Simulation summary

[r2SCAN + T-matrix and Boltzmann transport] 4H-carborundum in No. 186, F-on-C substitution, 4H phase, 1×10²⁰ cm⁻³ of off-center F_C(h) in the +1 charge state, without electron-phonon scattering (remark: this method missed its lab check on dopants that give free carriers): mean phonon-defect scattering rate from the mass change alone (2 THz) = 0.0044 ns⁻¹, mean phonon-defect scattering rate from the mass change alone (3 THz) = 0.023 ns⁻¹, mean phonon-defect scattering rate from the mass change alone (4 THz) = 0.075 ns⁻¹, mean phonon-defect scattering rate from the mass change alone (6 THz) = 0.44 ns⁻¹, mean phonon-defect scattering rate from the mass change alone (8 THz) = 2.4 ns⁻¹, mean phonon-defect scattering rate from the mass change alone (12 THz) = 2.5 ns⁻¹
[r2SCAN + T-matrix and Boltzmann transport] beta-gallium sesquioxide, P-on-O substitution, 3-fold O site (bonded to 2 tetrahedral Ga), q = +1, off-site P, without phonon–carrier scattering, defect density 1e20 cm⁻³ (remark: this method missed its lab check on dopants that give free carriers): mean phonon-defect scattering rate from the mass change alone (1.5 THz) = 0.018 ns⁻¹, mean phonon-defect scattering rate from the mass change alone (2 THz) = 0.065 ns⁻¹, mean phonon-defect scattering rate from the mass change alone (3 THz) = 0.35 ns⁻¹, mean phonon-defect scattering rate from the mass change alone (4 THz) = 1.4 ns⁻¹, mean phonon-defect scattering rate from the mass change alone (6 THz) = 14 ns⁻¹
[HSE06 (partly with r2SCAN force constants) + T-matrix and Boltzmann transport] cubic indium monophosphide in No. 216, F-on-P substitution, off-centre F configuration, q = +2, n_def = 1 × 10^20 cm^-3, phonon–electron scattering omitted (remark: the same calculation in r2SCAN missed its lab check on dopants that give free carriers; rough, as a distortion around the defect is nearly unstable): mean phonon-defect scattering rate from the mass change alone (0.5 THz) = 0.00048 ns⁻¹, mean phonon-defect scattering rate from the mass change alone (1 THz) = 0.0093 ns⁻¹, mean phonon-defect scattering rate from the mass change alone (1.5 THz) = 0.070 ns⁻¹, mean phonon-defect scattering rate from the mass change alone (2 THz) = 0.39 ns⁻¹, mean phonon-defect scattering rate from the mass change alone (3 THz) = 0.33 ns⁻¹
[HSE06 (partly with r2SCAN force constants) + T-matrix and Boltzmann transport] beta-trisilicon tetranitride in No. 176, Mn-on-Si substitution, 1 × 10^20 defects per cm^3, each with charge -2 and 5 unpaired electrons, no phonon scattering by free carriers (remark: the same calculation in r2SCAN missed its lab check on dopants that give free carriers; leaves out scattering by the defect's spin or reorientation; this method makes the pure crystal's conductivity far too high): mean phonon-defect scattering rate from the mass change alone (2 THz) = 0.13 ns⁻¹, mean phonon-defect scattering rate from the mass change alone (3 THz) = 0.96 ns⁻¹, mean phonon-defect scattering rate from the mass change alone (4 THz) = 2.7 ns⁻¹, mean phonon-defect scattering rate from the mass change alone (6 THz) = 26 ns⁻¹, mean phonon-defect scattering rate from the mass change alone (8 THz) = 43 ns⁻¹, mean phonon-defect scattering rate from the mass change alone (12 THz) = 33 ns⁻¹
[PBEsol (partly with r2SCAN force constants) + T-matrix and Boltzmann transport] diamond (carbon), substitutional F, 1 × 10^20 defects per cm^3, each with charge -1 and 2 unpaired electrons, no phonon scattering by free carriers (remark: the same calculation in r2SCAN missed its lab check on dopants that give free carriers; leaves out scattering by the defect's spin or reorientation; from a small supercell, whose images affect the defect strongly): mean phonon-defect scattering rate from the mass change alone (4 THz) = 0.016 ns⁻¹, mean phonon-defect scattering rate from the mass change alone (6 THz) = 0.088 ns⁻¹, mean phonon-defect scattering rate from the mass change alone (8 THz) = 0.32 ns⁻¹, mean phonon-defect scattering rate from the mass change alone (12 THz) = 2.6 ns⁻¹, mean phonon-defect scattering rate from the mass change alone (16 THz) = 17 ns⁻¹, mean phonon-defect scattering rate from the mass change alone (24 THz) = 24 ns⁻¹
[r2SCAN + T-matrix and Boltzmann transport] wurtzite gallium mononitride, Zr-on-Ga substitution, defects of charge +1 at 1 × 10²⁰ cm⁻³, no scattering by free electrons or holes (remark: this method missed its lab check on dopants that give free carriers): mean phonon-defect scattering rate from the mass change alone (1 THz) = 0.0044 ns⁻¹, mean phonon-defect scattering rate from the mass change alone (1.5 THz) = 0.024 ns⁻¹, mean phonon-defect scattering rate from the mass change alone (2 THz) = 0.085 ns⁻¹, mean phonon-defect scattering rate from the mass change alone (3 THz) = 0.64 ns⁻¹, mean phonon-defect scattering rate from the mass change alone (4 THz) = 4.9 ns⁻¹, mean phonon-defect scattering rate from the mass change alone (6 THz) = 8.3 ns⁻¹
[PBEsol (partly with r2SCAN force constants) + T-matrix and Boltzmann transport] wurtzite aluminium nitride, Cl-on-N substitution, charge state 0, optimized geometry with off-center Cl, 1E20 defects/cc (remark: the same calculation in r2SCAN missed its lab check; the change in the bonds probably reaches beyond the atoms calculated): mean phonon-defect scattering rate from the mass change alone (2 THz) = 0.088 ns⁻¹, mean phonon-defect scattering rate from the mass change alone (3 THz) = 0.49 ns⁻¹, mean phonon-defect scattering rate from the mass change alone (4 THz) = 1.8 ns⁻¹, mean phonon-defect scattering rate from the mass change alone (6 THz) = 18 ns⁻¹, mean phonon-defect scattering rate from the mass change alone (8 THz) = 24 ns⁻¹, mean phonon-defect scattering rate from the mass change alone (12 THz) = 21 ns⁻¹
[PBEsol (partly with r2SCAN force constants) + T-matrix and Boltzmann transport] zinc-blende indium monoarsenide in No. 216, Ti-on-In substitution, defects of charge +1 at 1 × 10²⁰ cm⁻³, no scattering by free electrons or holes (remark: the same calculation in r2SCAN missed its lab check on dopants that give free carriers; the host's gap nearly or wholly closes in this functional): mean phonon-defect scattering rate from the mass change alone (0.5 THz) = 0.025 ns⁻¹, mean phonon-defect scattering rate from the mass change alone (1 THz) = 0.64 ns⁻¹, mean phonon-defect scattering rate from the mass change alone (1.5 THz) = 11 ns⁻¹, mean phonon-defect scattering rate from the mass change alone (2 THz) = 25 ns⁻¹
[r2SCAN + T-matrix and Boltzmann transport] zinc-blende Ge0.5Si0.5, Sn-on-Ge substitution, ordered approximant, 1×10²⁶ neutral defects/m³ (remark: this method missed its lab check; the real, disordered material conducts heat much less well): mean phonon-defect scattering rate from the mass change alone (0.5 THz) = 0.0040 ns⁻¹, mean phonon-defect scattering rate from the mass change alone (1 THz) = 0.075 ns⁻¹, mean phonon-defect scattering rate from the mass change alone (1.5 THz) = 0.52 ns⁻¹, mean phonon-defect scattering rate from the mass change alone (2 THz) = 3.1 ns⁻¹, mean phonon-defect scattering rate from the mass change alone (3 THz) = 32 ns⁻¹, mean phonon-defect scattering rate from the mass change alone (4 THz) = 17 ns⁻¹
[r2SCAN + T-matrix and Boltzmann transport] MgO in Fm-3m, Pt on Mg's site, charge +2, no free-carrier scattering, 1e20 defects/cm³ (remark: this method missed its lab check on dopants that give free carriers): mean phonon-defect scattering rate from the mass change alone (2 THz) = 12 ns⁻¹, mean phonon-defect scattering rate from the mass change alone (3 THz) = 530 ns⁻¹, mean phonon-defect scattering rate from the mass change alone (4 THz) = 180 ns⁻¹, mean phonon-defect scattering rate from the mass change alone (6 THz) = 46 ns⁻¹, mean phonon-defect scattering rate from the mass change alone (8 THz) = 27 ns⁻¹, mean phonon-defect scattering rate from the mass change alone (12 THz) = 22 ns⁻¹
[HSE06 (partly with r2SCAN force constants) + T-matrix and Boltzmann transport] germanium-I, substitutional Se, charge state +1, 1 unpaired electron, free-carrier scattering neglected, defect concentration 1 × 10²⁰ cm⁻³ (remark: the same calculation in r2SCAN missed its lab check on dopants that give free carriers; leaves out scattering by the defect's spin or reorientation; from a small supercell, whose images affect the defect strongly): mean phonon-defect scattering rate from the mass change alone (0.5 THz) = 8e-05 ns⁻¹, mean phonon-defect scattering rate from the mass change alone (1 THz) = 0.0015 ns⁻¹, mean phonon-defect scattering rate from the mass change alone (1.5 THz) = 0.010 ns⁻¹, mean phonon-defect scattering rate from the mass change alone (2 THz) = 0.090 ns⁻¹, mean phonon-defect scattering rate from the mass change alone (3 THz) = 0.25 ns⁻¹, mean phonon-defect scattering rate from the mass change alone (4 THz) = 0.13 ns⁻¹
[HSE06 (partly with r2SCAN force constants) + T-matrix and Boltzmann transport] wurtzite zinc monoxide, As-on-O substitution, defects of charge -1 at 1 × 10²⁰ cm⁻³, no scattering by free electrons or holes (remark: the same calculation in r2SCAN missed its lab check on dopants that give free carriers; the longest shear waves are probably too slow): mean phonon-defect scattering rate from the mass change alone (0.5 THz) = 0.0088 ns⁻¹, mean phonon-defect scattering rate from the mass change alone (1 THz) = 0.14 ns⁻¹